Calculated properties

crystal	system	method	remark	¹¹⁵In isotropic hyperfine coupling constant [MHz]	principal ¹¹⁵In hyperfine coupling constant of least magnitude [MHz]	principal value of A(¹¹⁵In) with the second-largest magnitude [MHz]	¹¹⁵In A-tensor principal value (largest by absolute value) [MHz]
amorphous mixed oxide of indium, gallium and zinc in the atomic proportions 2:1:1	In atom (neighbours O at 2.09, 2.12, 2.18 and 2.24 Å; H at 2.09 Å; nearest metal Zn at 3.11 Å; 2.09 Å from the defect) at an O vacancy with one H 2.0 Å away (charge 0; as H on metal; the missing O was bonded to 2 In and 2 Zn; the metals nearest to the vacant site are In at 2.1 Å, In at 2.2 Å, Zn at 2.2 Å, Zn at 2.4 Å and Zn at 3.4 Å)	LAK on r²SCAN geometries	not checked against measurements; a learned potential made the glass; it may ionize in a larger cell; the isotropic part lacks core polarization; this form is never the stable one in HSE06	565	530	535	629
amorphous In-Ga-Zn oxide (In:Ga:Zn = 2:3:1)	In atom (neighbours O at 2.16, 2.17, 2.18, 2.20, 2.22 and 2.28 Å; nearest metal Ga at 3.24 Å; 5.4 Å from the defect) at an O vacancy holding one H (charge 0; as H on metal; the missing O was bonded to 2 In and 2 Ga; nearest metals Ga at 2.0 Å, Ga at 2.0 Å, In at 2.5 Å, In at 2.5 Å and In at 3.5 Å)	HSE06 on r²SCAN geometries	not checked against measurements; a learned potential made the glass; this method's Ga and In couplings were 30 to 70% too small in two measured radicals; the isotropic part lacks core polarization; this form is never the stable one in HSE06	92.0	88.0	89.0	98.0
non-crystalline In-Zn oxide of metal composition In:Zn = 5:1	In atom (neighbours O at 2.02, 2.14, 2.21, 2.22, 2.37 and 2.51 Å; nearest metal In at 3.25 Å; 4.41 Å from the defect) at an O vacancy with one H 2.5 Å away (charge 0; as H on metal; the missing O was bonded to 3 In and 1 Zn; the metals nearest to the vacant site are In at 2.0 Å, In at 2.4 Å, In at 2.5 Å, In at 2.5 Å and Zn at 3.7 Å)	HSE06 on r²SCAN geometries	not checked against measurements; a learned potential made the glass; it may ionize in a larger cell; this method's Ga and In couplings were 30 to 70% too small in two measured radicals; the isotropic part lacks core polarization; this form is never the stable one in HSE06	62.8	60.6	61.0	66.9
amorphous mixed oxide of indium, gallium and zinc in the atomic proportions 4:1:1	In atom (neighbours O at 2.12, 2.15, 2.17, 2.26 and 2.30 Å; nearest metal Ga at 3.23 Å; 1.9 Å from the defect) at an O vacancy with one H 2.0 Å away (charge 0; as H on metal; the missing O was bonded to 3 In and 1 Zn; the metals nearest to the vacant site are In at 1.9 Å, Ga at 1.9 Å, In at 2.5 Å, In at 3.0 Å and Zn at 3.0 Å)	r²SCAN	not checked against measurements; a learned potential made the glass; the structure isn't a minimum in HSE06; it may ionize in a larger cell; this method's Ga and In couplings were 30 to 70% too small in two measured radicals; the isotropic part lacks core polarization; this form is never the stable one in HSE06	1225	1175	1179	1322
non-crystalline In-Ga oxide of metal composition In:Ga = 1:1	In atom (neighbours O at 2.09, 2.10, 2.14, 2.21 and 2.30 Å; nearest metal Ga at 3.13 Å; 2.06 Å from the defect) at an O vacancy (charge +1; the missing O was bonded to 1 In and 2 Ga; nearest metals Ga at 1.6 Å, In at 2.1 Å, Ga at 2.8 Å, In at 3.4 Å and Ga at 3.5 Å)	LAK on r²SCAN geometries	not checked against measurements; a learned potential made the glass; the isotropic part lacks core polarization	758	714	720	840
amorphous mixed oxide of indium, gallium and zinc in the atomic proportions 4:2:3	In atom (neighbours O at 2.13, 2.17, 2.19, 2.29, 2.35 and 2.44 Å; nearest metal Zn at 3.07 Å; 3.6 Å from the defect) at an O vacancy holding one H (charge 0; as H on metal; the missing O was bonded to 1 In, 1 Ga and 2 Zn; nearest metals Zn at 1.8 Å, Ga at 1.9 Å, Zn at 2.1 Å, In at 2.6 Å and Zn at 3.3 Å)	HSE06 on r²SCAN geometries	not checked against measurements; a learned potential made the glass; it may ionize in a larger cell; this method's Ga and In couplings were 30 to 70% too small in two measured radicals; the isotropic part lacks core polarization; this form is never the stable one in HSE06	207	204	204	214
amorphous In-Ga oxide (In:Ga = 1:2)	In atom (neighbours O at 2.04, 2.05, 2.08 and 2.13 Å; nearest metal Ga at 3.12 Å; 5.6 Å from the defect) at an O vacancy (charge +1; the missing O was bonded to 1 In and 2 Ga; nearest metals Ga at 2.0 Å, In at 2.0 Å, Ga at 2.5 Å, Ga at 3.0 Å and Ga at 3.4 Å)	HSE06 on r²SCAN geometries	not checked against measurements; a learned potential made the glass; this method's Ga and In couplings were 30 to 70% too small in two measured radicals; the isotropic part lacks core polarization; this form is never the stable one in HSE06	74.8	73.1	73.4	78.0
amorphous InGaZnO4	In atom (neighbours O at 2.04, 2.06, 2.13, 2.19 and 2.20 Å; nearest metal Ga at 2.85 Å; 7.24 Å from the defect) at an O vacancy holding one H (charge 0; as H on metal; the missing O was bonded to 1 In, 1 Ga and 2 Zn; nearest metals Zn at 2.0 Å, Zn at 2.0 Å, Ga at 2.5 Å, In at 2.6 Å and Ga at 3.3 Å)	HSE06 on r²SCAN geometries	not checked against measurements; a learned potential made the glass; this method's Ga and In couplings were 30 to 70% too small in two measured radicals; the isotropic part lacks core polarization; this form is never the stable one in HSE06	52.6	51.3	51.8	54.7